Formula	Symmetry	Case	Theory	Result	measured
CGe4Si7	No. 8	substitutional gallium impurity at the germanium site (Ga_Ge) (next to 2 Ge and 2 Si), 25% Ga	r2SCAN	lattice parameter a 14.14 Å; b 3.687 Å; lattice constant c 9.119 Å; mean dopant–neighbour distance over the 4 closest atoms 2.387 Å; relative change in mean atomic volume -0.372 %	-
α-quartz SiO2	No. 152	neutral lithium interstitial (Li_i), 27-atom cell	LDA	calculated widest band gap in the vicinity of the Fermi level 5.267 eV; calculated HOMO-LUMO energy gap ΔEHL 0.000 eV	undoped SiO2 (quartz, P3121): band gap 9.0 eV (approximate)